{"formula": "HfSiO4 glass", "case": "substitutional aluminum on the silicon site (Al_Si), mean value for the sites sampled", "xc": "HSE06", "remark": "this method missed its lab check; a learned potential made the glass", "0 → -1 charge transition level above the valence band top, atoms fixed in the relaxed structure of charge state 0 [eV]": 3.15, "E_CBM − ε_vert(0→-1) [eV]": 2.79}
{"formula": "Hf22.7Sc12.8O64.5 glass", "xc": "r²SCAN+rVV10", "remark": "a learned potential made the glass; this method failed its lab check; its conductivities tend to be low", "κAF at 600 K [W/m-K]": 1.04}